DFT (PBEsol) run on rhombohedral SnMg₄S₄Te [R3m, rhombohedral] finished: V/N = 20.2 Å^3/atom
r2SCAN meta-GGA run on trigonal ordered LiSr₀.₅Ca₀.₅As [P-3m1, trigonal] finished: direction-averaged hole mass m_h (harmonic mean) = 0.250 mₑ
GW (G0W0 from PBE) run on monoclinic ordered Hf₀.₂₅Zr₀.₅Ti₀.₂₅O₂ [Pm, monoclinic] finished: calculated band-gap energy = 5.66 eV
DD-RSH-CAM run on tetragonal GaInZnS₄ [I-4, tetragonal] finished: calculated minimum direct energy gap = 3.314 eV
PET-MAD-S 1.6 (machine-learned potential) run on tetragonal ordered InP₀.₂₅As₀.₂₅Sb₀.₅ [I-4, tetragonal] finished: E_f = -0.28 eV atom⁻¹
r2SCAN meta-GGA run on alpha-ditantalum carbide, +1.6% biaxial strain in the (11-20) plane, other dimensions held finished: mean nearest-neighbour distance = 2.201 angstrom, shortest C nearest-neighbour distance = 2.201 angstrom, distance from carbon to the furthest atom in its first coordination sphere = 2.219 angstrom
HSE06 hybrid DFT run on tetragonal V₅Ta₂ [I4/mmm, tetragonal] finished: frequency of the lowest Γ-point optical mode (negative values denote imaginary frequencies) = 27.12 cm-1
DFT (PBEsol) run on rhombohedral Sn₄PbS₅ [R-3m, rhombohedral] finished: V/N = 24.1 Å^3/atom
DFT-LDA run on Mg2AuCu3 [R-3m] finished: DOS within ~0.2 eV of E_F = 0.426 states/eV per atom
WC run on diamond-cubic Ge [Fd-3m], at 1 GPa finished: calculated band-gap energy = 0.00 eV
r2SCAN0 run on Sc2InAlN4 [Cmmm], -2% biaxial strain in the (100) plane finished: calculated minimum direct energy gap = 2.937 eV
r2SCAN meta-GGA run on tetragonal ordered Rb₀.₅Li₀.₅GaS₂ [I-4, tetragonal], +2% biaxial strain in the (100) plane (remark: without LO-TO splitting) finished: highest-frequency Γ mode without LO–TO splitting = 365 cm-1